Calculations on cubic Ta3Al2C (space group P4_132) with r2SCAN yield a shear modulus of 134 GPa and a Young's modulus of 334 GPa.

Calculations on orthorhombic La2TiO5(100)/tetragonal Ga2AsP(100) [zincblende (110)], lattice match 2 with r²SCAN+rVV10 with HSE06 band edges yield a valence offset (film less substrate) of -3.07 eV and a conduction offset (film less substrate) of 0.262 eV.

Calculations on rhombohedral CaSnF6(11-20) contacted by fcc Cu(100) with r²SCAN+rVV10 with HSE06 band edges (remark: this method failed a lab check: a barrier's change between two metals on one substrate) yield an electron barrier of 0.793 eV and a hole barrier of 7.18 eV.

With r²SCAN+rVV10 with HSE06 band edges, we obtain for cubic Ge(111)/tetragonal LaOF(101) a valence offset (film less substrate) of 3.25 eV and a conduction offset (film less substrate) of -2.47 eV.

With r²SCAN+rVV10 with HSE06 band edges, we obtain for orthorhombic KNbO3(100)/tetragonal BaTiO3(100) a valence offset (film less substrate) of -0.655 eV and a conduction offset (film less substrate) of -0.649 eV.

With r²SCAN+rVV10, we obtain for cubic ZnGa2O4(100) on tetragonal Ba2PbO4(001) a work of separation of 1.62 J/m², a shortest distance across of 1.81 Å and an interface dipole of 2.44 eV.

Calculations on tetragonal ordered Hf0.5Zr0.5N (space group P4/mmm) with r2SCAN yield a volume of 12 Å³/atom.

Calculations on trigonal Ta2C(0001) on cubic K2SiF6(111) with r²SCAN+rVV10 yield a shortest distance across of 3.36 Å and an interface dipole of 1.01 eV.

With r²SCAN+rVV10, we obtain for rhombohedral As(0001) on rhombohedral Ni3Se2(11-20) a shortest distance across of 2.23 Å and a contact potential of 0.124 eV.

With r²SCAN+rVV10, we obtain for bcc W(111) on orthorhombic Sb2Se3(100) (remark: this method failed a lab check: work of separation) a work of separation of 2.68 J/m².

With r²SCAN+rVV10, we obtain for orthorhombic LaScO3(100) on tetragonal BaTiO3(110) a work of separation of 2.82 J/m², a shortest distance across of 1.96 Å and an interface dipole of -0.143 eV.

Calculations on orthorhombic ZnSb(100) on c-BN(100) with r²SCAN+rVV10 yield a work of separation of 1.27 J/m², a shortest distance across of 2.00 Å and an interface dipole of 0.515 eV.

With r2SCAN, we obtain for tetragonal ScZrN2 (space group P4/mmm) a shear modulus of 180 GPa and a Young's modulus of 432 GPa.

Calculations on B2 HoMg(110) on fcc Cu(110), lattice match 4 with r²SCAN+rVV10 yield a work of separation of 2.82 J/m², a shortest distance across of 2.52 Å and a contact potential of -0.772 eV.

Calculations on SiGe (65.625% Ge)/Ge on Ge(001) with HSE06 + SOC yield an electron barrier from the first layer into the second of 0.179 eV, a hole barrier from the first layer into the second of -0.201 eV, a theoretical first layer's gap of 0.737 eV and a theoretical second layer's gap of 0.716 eV.

With r²SCAN+rVV10 with HSE06 band edges, we obtain for PbFCl-type CaHBr(001) contacted by AuCu3-type TmIn3(110) (remark: this method failed a lab check: a barrier's change between two metals on one substrate; 4f levels left out) an electron barrier of 0.751 eV and a hole barrier of 4.40 eV.

With HSE06 + SOC, we obtain for In0.3125Ga0.6875As0.1875P0.8125/GaAs on GaAs(001) an electron barrier from the first layer into the second of -0.172 eV, a hole barrier from the first layer into the second of -0.314 eV, a theoretical first layer's gap of 1.79 eV and a theoretical second layer's gap of 1.30 eV.

Calculations on Ag(111) on HfO2(101) (tetragonal zirconia structure) with r²SCAN+rVV10 yield a spacing of 2.44 Å.

Calculations on P63/mmc Sr(0001) on Pm-3m YbIn(110) with r²SCAN+rVV10 yield a work of separation of 1.28 J/m², a shortest distance across of 3.43 Å and a contact potential of -0.872 eV.

With r²SCAN+rVV10 with HSE06 band edges, we obtain for orthorhombic Ta3N5(001)/trigonal MgBr2(0001) a valence offset (film less substrate) of 3.08 eV and a conduction offset (film less substrate) of -0.143 eV.

Calculations on L-Mg2NF(001)/cubic ZnSe2(100) with r²SCAN+rVV10 with HSE06 band edges yield a valence offset (film less substrate) of -0.164 eV and a conduction offset (film less substrate) of 1.86 eV.

With PBEsol, we obtain for cubic BaTaO3 (space group Pm-3m) a density of 9.02 g/cm³, an energy above competing phases of 0 meV/atom and a states at Fermi level of 0.23 per eV per atom.

With r²SCAN+rVV10, we obtain for δ-NbN(100) on tetragonal Bi2OS2(001) a shortest distance across of 2.40 Å and an interface dipole of -1.06 eV.

Calculations on the (010) surface of MgHgSe2 (space group Pmn21) with r2SCAN yield a surface energy of 0.2 J/m2.

With r²SCAN+rVV10, we obtain for rhombohedral Ba3As2O8(0001) on tetragonal AlInAs2(100) [zincblende (110)] a work of separation of 0.302 J/m², a shortest distance across of 2.18 Å and an interface dipole of -1.50 eV.

With r²SCAN+rVV10 with HSE06 band edges, we obtain for Ni(001) on LaInO3(100) (orthorhombic perovskite structure) an electron barrier of 1.42 eV.

Calculations on cubic LuPd(100) on TiO2(112) [I4_1/amd] with r²SCAN+rVV10 (remark: this method failed a lab check: work of separation) yield a work of separation of 2.60 J/m².

Calculations on Amm2 La4O4Se3(110) on P63/mmc MoTe2(0001) with r²SCAN+rVV10 yield a work of separation of 0.391 J/m², a shortest distance across of 3.10 Å and an interface dipole of 0.232 eV.

With HSE06 + SOC, we obtain for ZnCdTe (12.5% Zn)/Hg0.5Zn0.3125Mg0.1875Te on Zn0.25Cd0.75Te(001) an electron barrier from the first layer into the second of -0.367 eV, a hole barrier from the first layer into the second of -0.115 eV, a theoretical first layer's gap of 1.30 eV and a theoretical second layer's gap of 0.821 eV.

Calculations on marcasite-type OsSb2(010) contacted by orthorhombic Pd3S(110), lattice match 4 with r²SCAN+rVV10 with HSE06 band edges (remark: this method failed a lab check: a barrier's change between two metals on one substrate) yield an electron barrier of -0.0232 eV and a hole barrier of 0.908 eV.

Calculations on Pnnm NiSb2(010) on Cc Cu2SiSe3(010) with r²SCAN+rVV10 (remark: this method failed a lab check: work of separation) yield a work of separation of 1.13 J/m².

Calculations on AlGaN (37.5% Al)/AlN on AlN(0001) with HSE06 + SOC yield an electron barrier from the first layer into the second of 0.968 eV, a theoretical first layer's gap of 4.13 eV and a theoretical second layer's gap of 5.64 eV.